DFT results

hexagonal ordered Ga0.5Al0.5 (P6_3/mmc) / r2SCAN meta-GGA / ΔH_f: 0.1 eV atom⁻¹
cubic TaRe (Pm-3m) / r2SCAN meta-GGA / ΔH_f: -0.5 eV atom⁻¹
monoclinic LiCo3MoO5 (C2/c) / r²SCAN+U / ΔH_f: -1.6 eV atom⁻¹
rhombohedral ordered Mg0.4Zn0.6Se (R3m) / DFT (PBE) / ΔH_f: -0.9 eV atom⁻¹
orthorhombic NaPdGa (Pnma) / r2SCAN meta-GGA / ΔH_f: -0.4 eV atom⁻¹
monoclinic CuRhBr4 (P2/m) / r²SCAN+rVV10 / ΔH_f: -0.4 eV atom⁻¹
tetragonal NdIrSi3 (I4mm) / r2SCAN meta-GGA / ΔH_f: -0.9 eV atom⁻¹
monoclinic LiBe2F5 (P2_1) / r2SCAN meta-GGA / ΔH_f: -3.4 eV atom⁻¹
hexagonal CsRh2In9 (P6/mmm) / r2SCAN meta-GGA / ΔH_f: -0.4 eV atom⁻¹
AgInGeSe4 (I-4) / r2SCAN meta-GGA / ΔH_f: -0.4 eV atom⁻¹
hexagonal MgPd2Sn (P6_3/mmc) / r2SCAN meta-GGA / ΔH_f: -0.6 eV atom⁻¹
cubic Ca2OsH6 (Fm-3m) / r2SCAN meta-GGA / ΔH_f: -0.7 eV atom⁻¹
alpha-BeSO4 / r²SCAN+rVV10 / ΔH_f: -2.0 eV atom⁻¹ [measured: formation enthalpy -281 kcal/mol (298 K)]
orthorhombic K2CuVSe4 (Fddd) / r2SCAN meta-GGA / ΔH_f: -1.0 eV atom⁻¹
monoclinic LiScP2O7 (P2_1) / r2SCAN meta-GGA / ΔH_f: -2.8 eV atom⁻¹
triclinic Ac2MgSi3O10 (P-1) / r2SCAN meta-GGA / ΔH_f: -3.3 eV atom⁻¹
monoclinic As4OS4 (C2/c) / r²SCAN+rVV10 / ΔH_f: -0.3 eV atom⁻¹
hexagonal Zr5Si3S (P6_3/mcm) / DFT (PBEsol) / ΔH_f: -1.1 eV atom⁻¹
hexagonal Bi2Ti2S5 (P-6m2) / r²SCAN+D4 / ΔH_f: -1.0 eV atom⁻¹
orthorhombic NbSi (Cmcm) / DFT (PBEsol) / ΔH_f: -0.6 eV atom⁻¹
tetragonal TiNbCu (I4mm) / r²SCAN+rVV10 / ΔH_f: 0.0 eV atom⁻¹
hexagonal Mg3IrAl5 (P-62m) / r2SCAN meta-GGA / ΔH_f: -0.3 eV atom⁻¹
hexagonal Zr2AlO (P6_3/mmc) / r2SCAN meta-GGA / ΔH_f: -1.5 eV atom⁻¹
tetragonal Li6TlSi (P4/mmm) / r2SCAN meta-GGA / ΔH_f: -0.2 eV atom⁻¹
rhombohedral Re3IrSi4 (R3) / r2SCAN meta-GGA / ΔH_f: -0.4 eV atom⁻¹
BaRh2Sb2 (I4/mmm) / r²SCAN+rVV10 / ΔH_f: -0.8 eV atom⁻¹
rhombohedral ZnAl2S4 (R-3m) / r2SCAN meta-GGA / ΔH_f: -1.1 eV atom⁻¹
tetragonal TmPt4Al (I4/mmm) / DFT (PBEsol) / ΔH_f: -1.1 eV atom⁻¹
tetragonal BaRhBi3 (I4mm) / DFT (PBE) / ΔH_f: -0.4 eV atom⁻¹
hexagonal Zr2PCl2 (P6_3/mmc) / r²SCAN+rVV10 / ΔH_f: -1.8 eV atom⁻¹
tetragonal Li2Ag5In (P4/mmm) / r2SCAN meta-GGA / ΔH_f: -0.1 eV atom⁻¹
tetragonal CsBr2F (P4/mmm) / rev-vdW-DF2 / ΔH_f: -1.4 eV atom⁻¹